Calculated properties

[DFT (PBEsol)] hexagonal Al4Ag (P-6m2), +2% biaxial strain in the (11-20) plane, other dimensions held: electronic DOS in a window of about ±0.2 eV centered on the Fermi energy = 0.377 states/eV per atom, E_strain = 6.912 meV/atom, ⟨σ∥⟩ (tension positive) = 3.275 GPa
[r2SCAN meta-GGA] TaNbCN (R3m), +4.5% shear strain between [1-100] and [0001]: electronic DOS in a window of about ±0.2 eV centered on the Fermi energy = 0.270 states/eV per atom, ⟨vF⟩ = 8.041 10⁵ m/s, E_strain = 13.34 meV/atom, shear stress = 8.672 GPa
[DFT (PBE)] tetragonal ZnMgS2 (P4/mmm) (remark: doubtful): electronic DOS in a window of about ±0.2 eV centered on the Fermi energy = 0.041 states/eV per atom
[PBE+D3(BJ)] trigonal ZrTe2 (P-3m1), +1.5% biaxial strain in the (0001) plane: electronic DOS in a window of about ±0.2 eV centered on the Fermi energy = 0.319 states/eV per atom, ⟨vF⟩ = 4.937 10⁵ m/s, E_strain = 3.305 meV/atom, ⟨σ∥⟩ (tension positive) = 1.217 GPa
[r2SCAN meta-GGA] CdSiSe2 (P-6m2), -3% uniaxial strain along [0001]: electronic DOS in a window of about ±0.2 eV centered on the Fermi energy = 0.230 states/eV per atom
[AM05] trigonal Ta3B2Si (P-3m1): electronic DOS in a window of about ±0.2 eV centered on the Fermi energy = 0.366 states/eV per atom
[PW91] hcp Zr: electronic DOS in a window of about ±0.2 eV centered on the Fermi energy = 1.009 states/eV per atom, ⟨vF⟩ = 3.405 10⁵ m/s, Drude plasma energy ħω_p averaged over directions = 4.160 eV, intraband plasma energy for polarisation parallel to the basal plane = 3.977 eV, c-axis Drude plasma frequency = 4.505 eV, ρ × λ (directional average) = 12.49 10⁻¹⁶ Ω m²
[r2SCAN meta-GGA] hexagonal ZnSiN2 (P-6m2): electronic DOS in a window of about ±0.2 eV centered on the Fermi energy = 0.253 states/eV per atom, ⟨vF⟩ = 5.243 10⁵ m/s
[DFT (PBE)] TaSi3C4 (P3m1): electronic DOS in a window of about ±0.2 eV centered on the Fermi energy = 0.349 states/eV per atom
[rev-vdW-DF2] monoclinic PdPt3GeSi3 (Pm), -0.5% biaxial strain in the (010) plane: electronic DOS in a window of about ±0.2 eV centered on the Fermi energy = 0.247 states/eV per atom, E_strain = 0.472 meV/atom, ⟨σ∥⟩ (tension positive) = -1.015 GPa
[BLYP] tetragonal NiCoBi2O6 (P4mm): electronic DOS in a window of about ±0.2 eV centered on the Fermi energy = 0.395 states/eV per atom, spin polarization near EF = -36.72 %, maximum atom-resolved spin moment = 0.734 Bohr magnetons
[DFT-LDA] hexagonal TaN (P6_3/mmc): electronic DOS in a window of about ±0.2 eV centered on the Fermi energy = 0.254 states/eV per atom